Calculated properties

We ran HSE06 (VASP, on relaxed structures, arrangements: 3) on potassium diffusion via the Si²⁺–O–Si⁴⁺ bridge (across site 15, ∠Si–O–Si = 142°) in Si(001)/SiO2 interface model A and found that its ΔE_f referenced to the same atom in the Si crystal is -6.48 eV.

When the O-doped Mo Σ17(530) grain boundary (interstitial positions 1 and 3 both occupied) is calculated with r2SCAN (our DFT code, on a learned potential's structure), the grain boundary specific resistivity is 1.361 fΩ m².

We ran r2SCAN (our DFT code, on a learned potential's structure, mesh ang: 24, spin orbit: True) on the Σ13(134) Ir grain boundary co-doped with C in interstitial position 3, F on the open Ir site and N on the tight Ir site and found that its segregation energy per defect is -0.71 eV and its GB energy is 0.93 J/m2.

We ran DFT (r2SCAN) on a Σ = 5 (210) boundary in copper containing carbon in interstitial void 3 and found that its grain-boundary free volume is 0.511 Å and its grain boundary specific resistivity is 0.636 fΩ m².

We ran HSE06 (VASP, on relaxed structures, arrangements: 3) on Te migration at the Si(001)/SiO2 interface along O-Si⁴⁺-AlH (AlH replacing O, model B, site 30, Si-O-Si angles 153° and 157°) and found that its final-state energy relative to the initial state of the hop is -2.13 eV.

When O-covered Cu(111) prepared by dosing 30 L of O2 at 400 K is calculated with r2SCAN (VASP), the incremental adsorption energy per atom for the last O atoms is -1.71 eV and the mean adsorption energy of oxygen is -1.76 eV.

We ran r2SCAN (VASP, relaxed, arrangements: 5, cutoff ev: 600, force limit: 0.015) on O migration along the O–Si⁴⁺–O path at the Si(001)/SiO2 interface in the +1 charge state under +2.0% strain (model B, around site 16, Si–O–Si angles 143° and 152°) and found that its final-state energy relative to the initial state of the hop is 0.170 eV.

We ran DFT (r2SCAN) on the second configuration of the (10-15) grain boundary in ruthenium and found that its GB energy is 1.896 J/m2 and its grain-boundary free volume is 0.268 Å.